First-principles data

compound, space group, theory, average volume per atom [Å³/atom]
ZnCo2HfO6, C2/m, r²SCAN+U, 12.2